DFT results

Formula  Symmetry  Case  Theory  Result
intermetallic CoPt2Ni9  P-3m1  biaxial ε∥ = +0.5%, (0001) plane  DFT (r2SCAN)  atomic volume 11.6 Å3/atom
ruthenium indium phosphide Ru6In5P  Immm  -  PET-OMat-S (machine-learned potential)  ΔHf 0.04 eV atom⁻¹
scandium silver hafnium selenide ScAgHfSe4  Imma  -  vdW-DF-cx  hole eff. mass (directional harmonic avg.) 0.278 mₑ
thallium manganese hafnium fluoride Tl4MnHfF12  R-3m  at a pressure of 6 GPa  DFT (PBEsol)  magnetic moment 0.17 μ_B/atom
Ba5P2OSe  P4/mmm  -  RS-DDH  theoretical minimum direct band gap 1.274 eV
InAl3BAs5  R3m  -  DFT (PBEsol)  atomic volume 22.1 Å3/atom
intermetallic VMnCo4Ga2  R3m  R3m chemical order, 75% hetero-pairs  DFT (PBEsol)  theoretical electronic band gap 0.00 eV
CaLa2SiO6  R-3  -  MACE-MPA-0 (machine-learned potential)  atomic volume 12.6 Å3/atom
intermetallic MnReIr8  P4/m  up-up-down magnetic order  DFT (r2SCAN)  magnetic moment 0.11 μ_B/atom
intermetallic MoFeIr2  P4/mmm  -1.2% uniaxial strain parallel to [001]  hybrid DFT (HSE06)  theoretical electronic band gap 0.00 eV
Re3VS4Te4  R3m  -  DFT (PBEsol)  ΔHf -0.52 eV atom⁻¹
intermetallic YPd2Tl3  P6/mmm  -  PET-OMAD-S (machine-learned potential)  atomic volume 22.1 Å3/atom